Simulation summary

| crystal | symmetry | theory | calculated band-gap energy [eV] |
|---|---|---|---|
| Rb2Ge5S11 | No. 1 | HSE06 hybrid DFT | 2.92 |